First-principles data

a free-standing (-111) film of 6 cation layers cut from monoclinic (P21/c) Hf0.5Zr0.5O2, Hf and Zr in alternate planes, bare, doped with 2 Sm for Hf and 1 O vacancy per 44 Å² cell, dopants in the middle layers by LDA on r²SCAN+rVV10 geometries (remark: not checked against measurements) → Sm doping energy relative to bixbyite Sm2O3 as reactant and monoclinic HfO2 as product 0.666 eV per Sm, absolute value of the change in the vacuum potential jump on dopant incorporation 0.49 eV
free-standing ZrO2 slab (parent phase: monoclinic P21/c, orientation: (001), cation layers: 6), 2×1 cell with bare faces: 2 Sm substituted for Zr, 1 V_O, 54 Å² cell, dopant layer = 2nd cation layer from the surface by LDA on r²SCAN+rVV10 geometries (remark: not checked against measurements; includes a lasting rearrangement of the host) → Sm doping energy relative to bixbyite Sm2O3 as reactant and monoclinic ZrO2 as product -0.271 eV per Sm, Δ(E_vac,near − E_vac,far) on doping (faces near to and far from the dopants) -0.47 eV